Task: estimate the harmonic transition-state theory on RPBE//rev-vdW-DF2 result for the reaction H2O* + Cl* → HCl* + OH* on Mo(110) precovered with 5.3 Cl per nm² (1.12 nm² cell) (remark: an adsorbed state may be short-lived; the saddle has no imaginary mode on a rigid slab; the layer rearranges into a higher form than its reference, and a lower one may exist).
Answer: common logarithm of the rate constant of the back reaction in s⁻¹ per site, at 300 °C and unit coverages 11.9

Q: What does harmonic transition-state theory on r2SCAN+rVV10//rev-vdW-DF2 give for the surface reaction Si3H8* → SiH3SiH2SiH2* + H* over NiSi(111) (Ni/Si termination) at an acac coverage of 1.9 per nm² (1.54 nm² cell, acac: acetylacetonate) (remark: the same calculation in rev-vdW-DF2 missed its lab check on clean surfaces' barriers)?
A: The common logarithm of the rate constant of the back reaction in s⁻¹ per site, at 300 °C and unit coverages is -1.1 and the log10 of the reactive sticking coefficient at 300 °C, neglecting site blocking by the layer is -2.5.

Task: estimate the harmonic transition-state theory on r2SCAN+rVV10//rev-vdW-DF2 result for the dissociation of AlH(CH3)2* into Al(CH3)2* and H* on the Al-terminated θ-CuAl2(001) surface precovered with 6.8 I atoms/nm² (1.46 nm² cell) (remark: the same calculation in rev-vdW-DF2 missed its lab check on clean surfaces' barriers; the surface itself rearranges; the layer rearranges into a higher form than its reference, and a lower one may exist).
Answer: common logarithm of the rate constant of the back reaction in s⁻¹ per site, at 300 °C and unit coverages 0.0

Task: estimate the harmonic transition-state theory on rev-vdW-DF2 result for HCOOH(a) → HCO(a) + OH(a) on oxygen-precovered ruthenium (10-15) at 8.9 O nm⁻² (1.35 nm² cell) (remark: this method missed its lab check on clean surfaces' barriers; the layer rearranges into a higher form than its reference, and a lower one may exist; the barrier may be too high, as the path starts above the reactants' lowest state; the search may have missed a lower arrangement of the layer).
Answer: common logarithm of the rate constant of the back reaction in s⁻¹ per site, at 300 °C and unit coverages 3.7